Computed values

| compound | case | theory | remark | electron-impact ionization rate constant (Maxwellian EEDF, Te = 2 eV) [m³/s] | electron-impact ionization rate constant (Maxwellian EEDF, Te = 3 eV) [m³/s] | electron-impact ionization rate constant (Maxwellian EEDF, Te = 5 eV) [m³/s] | electron-impact ionization rate constant (Maxwellian EEDF, Te = 10 eV) [m³/s] |
|---|---|---|---|---|---|---|---|
| gaseous XeF | name: xenon monofluoride | binary-encounter-Bethe (BEB) theory on Hartree-Fock orbitals with an ωB97M-V threshold | not checked against measurements; its ionization threshold is unsure | 9.2e-17 | 9.6e-16 | 7.2e-15 | 3.9e-14 |